Calculated properties

Formula  Space group  Functional  Remark  Undoped electrical conductivity over relaxation time at 600 K [×10¹⁸ per Ω m s]  Undoped electrical conductivity over relaxation time at 900 K [×10¹⁸ per Ω m s]
HgCd2Se2S  Cmc21  r2SCAN+SOC  The undoped crystal's own electrons and holes change the coefficient by 10 μV/K or more up to 10¹⁸ per cm³ at 600 K and up to 10¹⁹ at 900 K, and the second set's often at heavier doping and lower temperature too. Those values, of which some even have their sign reversed, hang on the gap, and on giving electrons and holes the same relaxation time. r2SCAN usually makes a gap too narrow. HSE06 gives these bands a gap of 1.11 eV  0.0079  0.11